DFT results

At the B1WC level, SnZnTe2 (space group P3m1, No. 156) (remark: doubtful) shows a calculated minimum direct band gap of 0.679 eV.
At the LAK level, In2GaAlSb2As2 (space group Cm, No. 8) (uniaxial strain ∥ [001]: +1.6%) shows a calculated minimum direct band gap of 0.469 eV.
At the HSE06 level, RbKSrCr2O8 (space group R3m, No. 160) (+3% isotropic strain within the (0001) plane) shows a calculated minimum direct band gap of 4.599 eV, a strain energy of 5.975 meV/atom and a mean in-plane stress σ∥ (positive = tensile) of 1.938 GPa.
At the HISS level, C14H4S12 (space group P-1, No. 2) (at 2 GPa) shows a calculated minimum direct band gap of 2.115 eV.
According to AM05, Ba2SbBr (space group R-3m, No. 166) (cell parameters taken from Ba2BiBr) has a calculated minimum direct band gap of 1.182 eV.
According to GW (G₀W₀@HSE06), SOI2 (space group P2_1/m, No. 11) has a calculated minimum direct band gap of 2.417 eV.
According to LAK, CsMgBiBr6 (space group P-31c, No. 163) has a calculated minimum direct band gap of 4.212 eV.
According to r²SCAN+D3(BJ), PbIn2O4 (space group Fd-3m, No. 227) (cell parameters taken from CaIn2O4) has a calculated minimum direct band gap of 2.698 eV.